DFT results

Crystal & Symmetry & Method & Mixing energy relative to LaPo and LaTe in the Fm$\bar{3}$m structure [meV/atom] \\
\hline
La$_{2}$PoTe & P4/mmm & PET-MAD-S 1.6 (machine-learned potential) & 18.27 \\